First-principles data

formula  space group  system  method  remark  result
polar orthorhombic HfO2  Pca21  Ta_i migration, path: the lowest for long-range travel along one line, charge +2  r2SCAN  depends on the cell's size; a rival form or path lies close; the supercell may bias an open shell's anisotropy; not checked against measurements  dE_m/dε for in-plane biaxial strain, (001) plane (ε > 0 in tension) -148 meV/%; dE_m/dε (uniaxial stress ∥ [100], tensile ε > 0) -97 meV/%
gas-phase dissociative electron attachment e⁻ + RhCp(SMe2) → RhCp⁻ + Me2S  -  -  ωB97M-V//ωB97X-D3(BJ)  not checked against measurements; a ground state's spin is unsure  thermodynamic threshold (T = 0 K) 0.71 eV
glassy InGaZnO4  -  O atom (neighbours Ga at 1.86 Å (which has 4 O), Zn at 1.92 Å (4 O), In at 2.15 Å (5 O), Zn at 2.38 Å (5 O)), defect-free, quenched sample 7, 1 eV broadening, energy scale calibrated to ZnO's measured peak  LAK with a full core hole on r2SCAN geometries  such values missed their lab check; a learned potential made the glass  X-ray absorption onset E_onset at the O K edge (0.25 Mb criterion) 532.32 eV; center of gravity of the O K-edge absorption from 528 to 548 eV 538.31 eV; position of the 1st of 3 absorption peaks at the O K edge 535.0 eV; O K-edge absorption peak energy (2nd of 3 peaks) 537.3 eV; position of the 3rd of 3 oxygen K-edge X-ray absorption peaks 540.9 eV
amorphous SiO2 surface with an OH density of 4.1 nm⁻²  -  tricarbonyl(trimethylenemethane)ruthenium adsorbed on a full inhibitor layer of (dimethylamino)trimethylsilane (bound by SiMe3(NMe2) + H* → SiC3H9* + C2H7N; 2.8 per nm²), less one molecule per cell,, 1.45 nm² cell, gas at 10 Pa  transition-state theory on ωB97M-V//r2SCAN+rVV10  not checked against measurements; one patch of a glass that a learned potential made; the slab has a lower form; with estimated vibrations  log10(θ) at adsorption-desorption equilibrium for the intact molecule, 250 °C, reactions ignored -7.6
O-precovered Mo(110) (10.7 O per nm²) with adsorbed H2  -  1.12 nm² cell  rev-vdW-DF2  the layer has a lower arrangement that the search missed  shortest adsorbate-to-substrate H–Mo bond distance 1.95 angstrom; adsorbate H–H bond length 0.84 angstrom
transition state of the gas-phase ligand exchange Pt(MeCp)(CH3)3 + SiH2Cl2 → Pt(MeCp)(CH3)2Cl + SiH2ClCH3  -  singlet path  ωB97X-D3(BJ)  -  forming Si–C bond length 1.89 angstrom; Mayer bond order between the bond-forming Si and C atoms 1.03
reaction Ru(tmm)(CO)3* → Ru(CO)3* + tmm* on Ru(0001) precovered with 3.1 tmm per nm²  -  1.59 nm² cell, tmm: trimethylenemethane  RPBE//rev-vdW-DF2  only an estimate, as no saddle converged; it binds differently on the clean surface; the clean surface's value is doubtful  transition-state destabilization relative to the clean surface, both energies referenced to the gas (positive = less stable) 6.40 eV